amorphous InGaZnO4 of low density (5.24 g/cm³), O atom (bonded to 1 In, 1 Ga and 1 Zn; 3.83 Å from the defect) at an O vacancy holding two H (charge +2; as one H on metal and a hydroxyl; the missing O was bonded to 2 In and 2 Zn; nearest metals In at 2.0 Å, In at 2.2 Å, Zn at 2.2 Å, Zn at 2.3 Å and Ga at 3.4 Å) by DFT (r2SCAN) (remark: such values missed their lab check; a learned potential made the glass) => C_Q(¹⁷O) 6.18 MHz, electric-field-gradient (EFG) asymmetry η 0.14
amorphous InGaZnO_x (In/Ga/Zn molar ratio 4/2/3), O atom (bonded to 2 In and 1 Ga; 2.83 Å from the defect) at an O vacancy holding two H (charge 0; as two H on metals; the missing O was bonded to 3 In; nearest metals In at 2.0 Å, In at 2.2 Å, In at 2.3 Å, Ga at 3.0 Å and Zn at 3.1 Å) by LAK on r2SCAN geometries (remark: such values missed their lab check; a learned potential made the glass) => C_Q(¹⁷O) 5.47 MHz
amorphous InGaZnO_x (In/Ga/Zn molar ratio 2/1/1), O atom (bonded to 1 In, 1 Ga and 1 Zn; 3.11 Å from the defect) at interstitial H (charge -1; as H on metal; nearest metals In at 1.8 Å, In at 2.3 Å, Zn at 2.4 Å, Zn at 3.0 Å and Zn at 3.1 Å) by DFT (r2SCAN) (remark: such values missed their lab check; a learned potential made the glass; usually not the lowest form at this charge) => C_Q(¹⁷O) 4.73 MHz, electric-field-gradient (EFG) asymmetry η 0.38
amorphous InGaZnO_x (In/Ga/Zn molar ratio 1/3/2), O atom (bonded to 2 Ga and 1 Zn; 2.87 Å from the defect) at interstitial H (charge +1; as a hydroxyl; nearest metals Ga at 2.5 Å, Zn at 2.6 Å, Zn at 2.6 Å, Zn at 2.7 Å and Zn at 2.7 Å) by LAK on r2SCAN geometries (remark: such values missed their lab check; a learned potential made the glass) => C_Q(¹⁷O) 4.45 MHz
amorphous InGaZnO_x (In/Ga/Zn molar ratio 2/1/2), O atom (bonded to 3 In and 1 Ga at 1.84 to 2.50 Å), defect-free, quenched sample 3 by r2SCAN with semicore states (remark: such values missed their lab check; a learned potential made the glass) => C_Q(¹⁷O) -4.51 MHz
amorphous In-Zn oxide (In:Zn = 1:3), O atom (bonded to 1 In and 3 Zn; 3.18 Å from the defect) at interstitial H (charge +1; as a hydroxyl; nearest metals Zn at 2.2 Å, Zn at 2.3 Å, In at 2.7 Å, In at 2.8 Å and Zn at 2.9 Å) by LAK on r2SCAN geometries (remark: such values missed their lab check; a learned potential made the glass) => C_Q(¹⁷O) 1.85 MHz